DFT results

Crystal & Space group & System & Theory & Remark & Magnetic moment per atom [μB per atom] \\
\hline
RhCo2CuAl2 & P-4m2 & - & PBEsol & - & 0.55 \\
WReS3Se & P3m1 & - & r2SCAN & - & 0.14 \\
Ir3Co3Al2 & P-6m2 & - & LDA & - & 0.22 \\
CrHf2N3 & P-3m1, no. 164 & +4.5% (0001) biaxial strain, out-of-plane dimension fixed & PBE & doubtful & 0.36 \\